Calculated properties

When a Zn atom (bonded to 4 O; 3.05 Å from the defect) at an O vacancy (charge +2; the missing O was bonded to 1 Ga and 3 Zn; nearest metals Zn at 1.7 Å, Zn at 2.4 Å, Ga at 2.4 Å, Zn at 3.0 Å and Ga at 3.3 Å) in amorphous multicomponent oxide with In, Ga and Zn cations in a mole ratio of 1:1:2 is calculated with HSE06 on r2SCAN geometries (remark: such values missed their lab check; a learned potential made the glass; includes a lasting rearrangement of the glass), the ⁶⁷Zn quadrupolar coupling constant C_Q is 28.5 MHz. When a Zn atom (bonded to 4 O and 1 H; to 4 O without the defect; 1.77 Å from the defect) at an O vacancy holding two H (charge 0; as two H on metals; the missing O was bonded to 4 Zn; nearest metals Zn at 2.0 Å, Zn at 2.1 Å, Zn at 2.4 Å, Zn at 2.8 Å and Zn at 2.9 Å) in amorphous Ga-Zn oxide (Ga:Zn = 1:5) is calculated with HSE06 on r2SCAN geometries (remark: such values missed their lab check; a learned potential made the glass; includes a lasting rearrangement of the glass), the ⁶⁷Zn quadrupolar coupling constant C_Q is 12.2 MHz. We ran LAK on r2SCAN geometries on a Zn atom (neighbours O at 1.87 and 1.98 Å; H at 1.59 Å; nearest metal Zn at 2.64 Å; 1.59 Å from the defect) at an O vacancy holding one H (charge -1; as H on metal; the missing O was bonded to 1 Ga and 2 Zn; nearest metals Zn at 1.2 Å, Zn at 1.8 Å, Ga at 1.9 Å, Zn at 3.3 Å and Ga at 3.8 Å) in amorphous InGaZnO4 of low density (5.53 g/cm³) (remark: such values missed their lab check; a learned potential made the glass; it may ionize in a larger cell; metals trap two of the electrons, and in HSE06 such forms are almost never as stable as charge +1) and found that its ⁶⁷Zn quadrupolar coupling constant C_Q is 46.8 MHz and its η (EFG) is 0.69. When a Zn atom (bonded to 4 O; 3.79 Å from the defect) (the lower in coupling of 2 such) at an O vacancy with one H 3.4 Å away (charge -1; as H on metal; the missing O was bonded to 4 Zn; the metals nearest to the vacant site are In at 1.8 Å, Zn at 1.9 Å, Zn at 1.9 Å, Zn at 2.7 Å and Zn at 3.1 Å) in amorphous In-Zn oxide (In:Zn = 1:3) is calculated with HSE06 on r2SCAN geometries (remark: such values missed their lab check; a learned potential made the glass; it may ionize in a larger cell; metals trap two of the electrons, and in HSE06 such forms are almost never as stable as charge +1; the sign means little, as η is near 1), the ⁶⁷Zn quadrupolar coupling constant C_Q is -23.3 MHz. We ran HSE06 on r2SCAN geometries on a Zn atom (neighbours O at 1.90, 1.93 and 2.08 Å; H at 1.68 Å; nearest metal Ga at 3.05 Å; 1.68 Å from the defect) at an O vacancy with one H 4.0 Å away (charge -1; as H on metal; the missing O was bonded to 2 Ga and 2 Zn; the metals nearest to the vacant site are Ga at 1.3 Å, Zn at 1.8 Å, Zn at 2.0 Å, Zn at 3.1 Å and Ga at 3.6 Å) in amorphous multicomponent oxide with In, Ga and Zn cations in a mole ratio of 1:3:6 (remark: such values missed their lab check; a learned potential made the glass; metals trap two of the electrons, and in HSE06 such forms are almost never as stable as charge +1; includes a lasting rearrangement of the glass) and found that its ⁶⁷Zn quadrupolar coupling constant C_Q is -18.0 MHz and its η (EFG) is 0.47. When a Zn atom (bonded to 4 O; 3.52 Å from the defect) at an O vacancy (charge 0; the missing O was bonded to 4 In; nearest metals In at 1.9 Å, In at 2.3 Å, In at 2.6 Å, In at 2.6 Å and In at 2.8 Å) in amorphous In-Ga-Zn oxide (In:Ga:Zn = 3:1:1) is calculated with LAK on r2SCAN geometries (remark: such values missed their lab check; a learned potential made the glass; it may ionize in a larger cell; the sign means little, as η is near 1), the ⁶⁷Zn quadrupolar coupling constant C_Q is 14.1 MHz. When a Zn atom (bonded to 4 O; 3.44 Å from the defect) at interstitial H (charge +1; as a hydroxyl; nearest metals Ga at 2.4 Å, Zn at 2.5 Å, Zn at 2.6 Å, Zn at 2.8 Å and Ga at 2.9 Å) in Ga-Zn-O in the amorphous phase (Ga:Zn at. ratio 1:2) is calculated with LAK on r2SCAN geometries (remark: such values missed their lab check; a learned potential made the glass; includes a lasting rearrangement of the glass), the ⁶⁷Zn quadrupolar coupling constant C_Q is 46.1 MHz. When a Zn atom (bonded to 4 O; 3.34 Å from the defect) at interstitial H (charge -1; as H on metal; nearest metals Zn at 1.7 Å, In at 1.9 Å, Zn at 2.2 Å, Zn at 3.3 Å and In at 3.5 Å) in amorphous multicomponent oxide with In, Ga and Zn cations in a mole ratio of 5:1:6 is calculated with DFT-r2SCAN (remark: such values missed their lab check; a learned potential made the glass; usually not the lowest form at this charge), the ⁶⁷Zn quadrupolar coupling constant C_Q is 26.3 MHz and the η (EFG) is 0.55.